reaction 1/2 [RuCl2(CO)3]2(g) + 1/3 B2H6(g) → Ru(s) + 2/3 BCl3(g) + 3 CO(g) + H2(g)
functional: optB88-vdW//rev-vdW-DF2
remark: this method missed its lab check, putting depositions too far uphill
reaction energy from total electronic energies: 2.29 eV
reaction free energy at 200 °C with each gas at 1 bar: -0.60 eV
reaction free energy at 300 °C with each gas at 1 bar: -1.14 eV
reaction free energy at 400 °C with each gas at 1 bar: -1.66 eV

reaction MoH2Cp2(g) + 10 H2O2(g) → Mo(s) + 10 CO2(g) + 16 H2(g)
functional: r2SCAN+rVV10//rev-vdW-DF2
remark: this method missed its lab check, putting depositions too far uphill
reaction energy from total electronic energies: -26.23 eV
reaction free energy at 200 °C with each gas at 1 bar: -37.46 eV
reaction free energy at 300 °C with each gas at 1 bar: -39.21 eV
reaction free energy at 400 °C with each gas at 1 bar: -40.98 eV

the reaction Rh(EtCp)(chd)(g) + 35/2 H2(g) → Rh(s) + 13 CH4(g), chd: 1,3-cyclohexadiene
functional: RPBE//rev-vdW-DF2
remark: this method missed its lab check, putting depositions too far uphill
reaction energy from total electronic energies: -15.45 eV
reaction free energy at 200 °C with each gas at 1 bar: -10.63 eV
reaction free energy at 300 °C with each gas at 1 bar: -10.15 eV
reaction free energy at 400 °C with each gas at 1 bar: -9.61 eV